Computed values

formula  functional  remark  computed Tauc gap [eV]  refractive index at 633 nm
amorphous (Ta2O5)0.486(Al2O3)0.349(TiO2)0.165  r²SCAN with HSE06's shift  a learned potential made the glass  4.57  1.998